Q: What does r2SCAN+rVV10 give for P42/nmc-phase ZrO2 whose cation sites are 6.25% Sc and whose O sites are 1.56% vacant, the vacancies compensating the dopant (clamped to the polar phase's (111) plane at -1% biaxial strain, in its own lowest orientation, one quasi-random Zr30Sc2O63 cell) (remark: this method missed its lab check)?
A: The ΔE relative to the polar Pca2_1 film is 3.8 meV per formula unit.

Q: What does r2SCAN+rVV10 give for Hf0.5Zr0.5O2 (polar orthorhombic Pca2₁) doped with Mg on 3.12% of the cation sublattice and charge-balanced by vacancies on 1.56% of O sites (clamped to the polar phase's (111) plane at 0% biaxial strain, in its own lowest orientation, one quasi-random Zr16Hf15MgO63 cell) (remark: not checked against measurements)?
A: The ΔE relative to the polar Pca2_1 film is 0.0 meV per formula unit.

Task: estimate the DFT-PBEsol result for m-ZrO2 (P21/c) (clamped to the polar phase's (111) plane at -1% biaxial strain, in its own lowest orientation) (remark: not checked against measurements; the monoclinic phase is strongly distorted).
Answer: ΔE relative to the polar Pca2_1 film 20.4 meV per formula unit

Task: estimate the DFT-PBEsol result for aluminum-doped HfO2, antipolar orthorhombic phase (Pbca), 6.25% of cation sites doped, 1.56% of oxygen sites vacant as compensation (clamped to the polar phase's (001) plane at +2% biaxial strain, in its own lowest orientation, one quasi-random Hf30Al2O63 cell) (remark: not checked against measurements).
Answer: ΔE relative to the polar Pca2_1 film 1.4 meV per formula unit

Q: What does r2SCAN+rVV10 give for P21/c Hf0.5Zr0.5O2 with 6.25% of the cations replaced by Ge (clamped to the polar phase's (001) plane at +1% biaxial strain, in its own lowest orientation, one quasi-random Hf15Zr15Ge2O64 cell) (remark: not checked against measurements)?
A: The ΔE relative to the polar Pca2_1 film is -35.9 meV per formula unit.

Task: estimate the DFT (LDA) result for HfO2, tetragonal, S.G. P42/nmc, 6.25% of cation sites occupied by Ti (clamped to the polar phase's (001) plane at -3% biaxial strain, in its own lowest orientation, one quasi-random Hf30Ti2O64 cell) (remark: the same calculation in r2SCAN+rVV10 missed its lab check; the tetragonal cell is distorted, and is tetragonal only on average).
Answer: ΔE relative to the polar Pca2_1 film 25.9 meV per formula unit

Task: estimate the r2SCAN+rVV10 result for Y/Ta-codoped ZrO2 in the antipolar Pbca phase, 6.25 cation% Y and 6.25 cation% Ta (clamped to the polar phase's (001) plane at -2% biaxial strain, in its own lowest orientation, one quasi-random Zr28Y2Ta2O64 cell) (remark: not checked against measurements).
Answer: ΔE relative to the polar Pca2_1 film -43.2 meV per formula unit

Q: What does DFT-r2SCAN give for P42/nmc-phase Hf0.5Zr0.5O2 whose cation sites are 3.12% Ca and whose O sites are 1.56% vacant, the vacancies compensating the dopant (clamped to the polar phase's (001) plane at 0% biaxial strain, in its own lowest orientation, one quasi-random Zr16Hf15CaO63 cell) (remark: the same calculation in r2SCAN+rVV10 missed its lab check)?
A: The ΔE relative to the polar Pca2_1 film is 44.6 meV per formula unit.

Q: What does HSE06 on r2SCAN+rVV10 geometries give for monoclinic (P21/c) ZrO2 with Y on 6.25% of the cation sites and compensating vacancies on 1.56% of the O sites (clamped to the polar phase's (001) plane at +3% biaxial strain, in its own lowest orientation, one quasi-random Zr30Y2O63 cell) (remark: not checked against measurements)?
A: The ΔE relative to the polar Pca2_1 film is -119.1 meV per formula unit.

Task: estimate the DFT-r2SCAN result for HfO2, tetragonal, S.G. P42/nmc, 6.25% of cation sites occupied by Ce (clamped to the polar phase's (001) plane at -3% biaxial strain, in its own lowest orientation, one quasi-random Hf30Ce2O64 cell) (remark: the same calculation in r2SCAN+rVV10 missed its lab check).
Answer: ΔE relative to the polar Pca2_1 film 34.5 meV per formula unit

Task: estimate the DFT (LDA) result for ZrO2 (polar orthorhombic Pca2₁) doped with Mg on 3.12% of the cation sublattice and charge-balanced by vacancies on 1.56% of O sites (clamped to the polar phase's (001) plane at +1% biaxial strain, in its own lowest orientation, one quasi-random Zr31MgO63 cell) (remark: not checked against measurements).
Answer: ΔE relative to the polar Pca2_1 film -4.9 meV per formula unit

Q: What does r2SCAN+rVV10 give for antipolar orthorhombic (Pbca) HfO2 (clamped to the polar phase's (101) plane at +1% biaxial strain, in its own lowest orientation) (remark: not checked against measurements)?
A: The ΔE relative to the polar Pca2_1 film is -16.1 meV per formula unit.

Q: What does DFT (LDA) give for antipolar orthorhombic (Pbca) HfO2 with Ca on 3.12% of the cation sites and compensating vacancies on 1.56% of the O sites (clamped to the polar phase's (001) plane at +1% biaxial strain, in its own lowest orientation, one quasi-random Hf31CaO63 cell) (remark: not checked against measurements)?
A: The ΔE relative to the polar Pca2_1 film is -21.5 meV per formula unit.

Q: What does DFT-PBEsol give for tetragonal (P42/nmc) Hf0.5Zr0.5O2 with Sc on 6.25% of the cation sites and compensating vacancies on 1.56% of the O sites (clamped to the polar phase's (001) plane at -3% biaxial strain, in its own lowest orientation, one quasi-random Hf15Zr15Sc2O63 cell) (remark: the same calculation in r2SCAN+rVV10 missed its lab check)?
A: The ΔE relative to the polar Pca2_1 film is -2.3 meV per formula unit.

Task: estimate the r2SCAN+rVV10 result for Hf0.5Zr0.5O2 (polar orthorhombic Pca2₁) doped with Y on 6.25% of the cation sublattice and charge-balanced by vacancies on 1.56% of O sites (clamped to the polar phase's (111) plane at +2% biaxial strain, in its own lowest orientation, one quasi-random Hf15Zr15Y2O63 cell) (remark: not checked against measurements).
Answer: ΔE relative to the polar Pca2_1 film 0.0 meV per formula unit

Q: What does HSE06 on r2SCAN+rVV10 geometries give for tetragonal (P42/nmc) ZrO2 with Ca on 3.12% of the cation sites and compensating vacancies on 1.56% of the O sites (clamped to the polar phase's (111) plane at -3% biaxial strain, in its own lowest orientation, one quasi-random Zr31CaO63 cell) (remark: the same calculation in r2SCAN+rVV10 missed its lab check; the tetragonal cell is distorted, and is tetragonal only on average)?
A: The ΔE relative to the polar Pca2_1 film is -41.3 meV per formula unit.

Q: What does DFT (LDA) give for O-deficient, Sr-doped monoclinic ZrO2 (P21/c), 3.12% of cation sites holding Sr and 1.56% of O sites empty for charge neutrality (clamped to the polar phase's (001) plane at +3% biaxial strain, in its own lowest orientation, one quasi-random Zr31SrO63 cell) (remark: not checked against measurements)?
A: The ΔE relative to the polar Pca2_1 film is -91.3 meV per formula unit.

Q: What does HSE06 on r2SCAN+rVV10 geometries give for orthorhombic antipolar Hf0.5Zr0.5O2 (space group No. 61, Pbca) containing silicon on 6.25% of its cation sites (clamped to the polar phase's (001) plane at -3% biaxial strain, in its own lowest orientation, one quasi-random Hf15Zr15Si2O64 cell) (remark: not checked against measurements)?
A: The ΔE relative to the polar Pca2_1 film is -16.6 meV per formula unit.

Task: estimate the DFT-PBEsol result for barium-doped HfO2, antipolar orthorhombic phase (Pbca), 3.12% of cation sites doped, 1.56% of oxygen sites vacant as compensation (clamped to the polar phase's (111) plane at -2% biaxial strain, in its own lowest orientation, one quasi-random Hf31BaO63 cell) (remark: not checked against measurements).
Answer: ΔE relative to the polar Pca2_1 film -28.3 meV per formula unit

Task: estimate the DFT (LDA) result for orthorhombic antipolar Hf0.5Zr0.5O2 (space group No. 61, Pbca) containing titanium on 6.25% of its cation sites (clamped to the polar phase's (001) plane at +2% biaxial strain, in its own lowest orientation, one quasi-random Hf15Zr15Ti2O64 cell) (remark: not checked against measurements).
Answer: ΔE relative to the polar Pca2_1 film -20.1 meV per formula unit

Task: estimate the DFT (LDA) result for antipolar orthorhombic (Pbca) Hf0.5Zr0.5O2 with Ga on 6.25% of the cation sites and compensating vacancies on 1.56% of the O sites (clamped to the polar phase's (001) plane at -2% biaxial strain, in its own lowest orientation, one quasi-random Hf15Zr15Ga2O63 cell) (remark: not checked against measurements).
Answer: ΔE relative to the polar Pca2_1 film -33.4 meV per formula unit

Task: estimate the DFT-r2SCAN result for HfO2 (polar orthorhombic Pca2₁) doped with Sr on 3.12% of the cation sublattice and charge-balanced by vacancies on 1.56% of O sites (clamped to the polar phase's (001) plane at -1% biaxial strain, in its own lowest orientation, one quasi-random Hf31SrO63 cell) (remark: not checked against measurements).
Answer: ΔE relative to the polar Pca2_1 film 0.0 meV per formula unit

Task: estimate the DFT (LDA) result for P21/c Hf0.5Zr0.5O2 with 6.25% of the cations replaced by Ce (clamped to the polar phase's (001) plane at -1% biaxial strain, in its own lowest orientation, one quasi-random Hf15Zr15Ce2O64 cell) (remark: not checked against measurements).
Answer: ΔE relative to the polar Pca2_1 film -19.2 meV per formula unit

Task: estimate the HSE06 on r2SCAN+rVV10 geometries result for O-deficient, Mg-doped monoclinic HfO2 (P21/c), 3.12% of cation sites holding Mg and 1.56% of O sites empty for charge neutrality (clamped to the polar phase's (001) plane at +1% biaxial strain, in its own lowest orientation, one quasi-random Hf31MgO63 cell) (remark: not checked against measurements).
Answer: ΔE relative to the polar Pca2_1 film -61.2 meV per formula unit